r2SCAN gives Sn$_{3}$TiHf$_{4}$O$_{16}$ (P2, No. 3) a magnetic moment of 0.00 μB per atom.

r2SCAN+U predicts that V$_{2}$CaO$_{4}$ (P2$_{1}$/c, No. 14) has a magnetic moment of 0.00 μB per atom.

r2SCAN+U gives MgCu$_{2}$O$_{4}$ (I4$_{1}$/amd, No. 141) a magnetic moment of 0.00 μB per atom.

r2SCAN gives lanthanum orthotantalate (Pbca, No. 61) a magnetic moment of 0.00 μB per atom.

HSE06 gives In$_{2}$Cu$_{2}$SeS$_{3}$ (C2, No. 5) a magnetic moment of 0.00 μB per atom.

r2SCAN+rVV10 gives MgSb$_{2}$B$_{2}$F$_{14}$ (R3, No. 146) a magnetic moment of 0.00 μB per atom.

r2SCAN predicts that Al$_{4}$Ba$_{3}$O$_{9}$ (P$\bar{1}$, No. 2) has a magnetic moment of 0.00 μB per atom.

r2SCAN predicts that Al$_{6}$Co (Cmcm, No. 63) has a magnetic moment of 0.00 μB per atom.

PBEsol gives Co$_{2}$V$_{3}$PN (Fd$\bar{3}$m, No. 227) a magnetic moment of 0.00 μB per atom.

r2SCAN gives CuTa3O8 (P21/c) a magnetic moment of 0.00 μB per atom.

HSE06 predicts that Hg$_{3}$CrMo$_{2}$B$_{6}$P$_{12}$ (P$\bar{6}$2m, No. 189) has a magnetic moment of 0.04 μB per atom.

r2SCAN predicts that Zr$_{6}$BeI$_{12}$ (R$\bar{3}$, No. 148) has a magnetic moment of 0.00 μB per atom.

r2SCAN+rVV10 gives Mo$_{4}$Ga$_{3}$Se$_{10}$S (P3, No. 143) a magnetic moment of 0.00 μB per atom.

r2SCAN gives Au$_{12}$Ba (Fm$\bar{3}$c, No. 226) a magnetic moment of 0.00 μB per atom.

r2SCAN+U predicts that gamma-copper(II) pyrovanadate has a magnetic moment of 0.00 μB per atom.

r2SCAN predicts that AuRbCs$_{3}$Cl$_{3}$ (Pm$\bar{3}$m, No. 221) has a magnetic moment of 0.00 μB per atom.

r2SCAN gives VCuF$_{5}$ (C2/c, No. 15) a magnetic moment of 0.00 μB per atom.

r2SCAN+rVV10 gives HgIn2Se4 (I-42m) a magnetic moment of 0.00 μB per atom.

r2SCAN gives Cs8Zn3BeTi4O16 (C2) a magnetic moment of 0.00 μB per atom.

r2SCAN gives ZrHfCN (R3m, No. 160) a magnetic moment of 0.00 μB per atom.

r2SCAN gives AlFe$_{3}$LiSi$_{3}$N$_{8}$ (P$\bar{4}$, No. 81) (remark: the magnetic order is undecided) a magnetic moment of 0.25 μB per atom.

r2SCAN+rVV10 gives NaC$_{5}$AsO (R3m, No. 160) a magnetic moment of 0.00 μB per atom.

r2SCAN+D4 gives mercurous oxide (P3$_{1}$21, No. 152) a magnetic moment of 0.00 μB per atom.

r2SCAN gives NaLi3Be2F8 (Ima2) a magnetic moment of 0.00 μB per atom.

r2SCAN+rVV10 predicts that Sb$_{2}$Se (P$\bar{3}$m1, No. 164) has a magnetic moment of 0.00 μB per atom.

r2SCAN+rVV10 predicts that CsB$_{3}$Se$_{5}$ (P2$_{1}$, No. 4) has a magnetic moment of 0.00 μB per atom.

r2SCAN gives Th3P4-type La$_{3}$Se$_{4}$ a magnetic moment of 0.00 μB per atom.